DFT results

an extra Ta atom in amorphous Si3N4, charge 0, mean over cells' lowest sites by DFT-r2SCAN (remark: this method missed its lab check; a learned potential made the glass; the guest binds to a flaw of the glass in some cells; charge or spin leaves the guest in some cells) => first-neighbour distance of the Ta atom 2.06 Å
cubic Si (Fd-3m), tantalum replacing silicon at the Shockley partial of 30° character, Burgers vector 1/6⟨112⟩, line along ⟨110⟩, glide plane (111), core structure: glide set, with its core atoms paired along the line, one defect per 15.4 Å of line by DFT-r2SCAN => nearest-neighbor distance of Ta at the dislocation core, charge state +1 2.47 Å, q_Löwdin(Ta) at the dislocation core, defect charge q = +1 0.42 e, distance r from the core center, most stable site, charge state +1 1.4 Å, percentage excess in Voronoi volume, in the pristine core, at its preferred site in charge state +1 1.1 %
hexagonal Ti (P63/mmc), Ta_Ti at the prismatic ⟨a⟩ edge dislocation, b = 1/3⟨11-20⟩, line direction [0001], slip plane (1-100), one defect per 9.2 Å of dislocation line by DFT-PBEsol => Ta nearest-neighbour distance in bulk 2.86 Å, q_Löwdin(Ta), bulk -0.27 e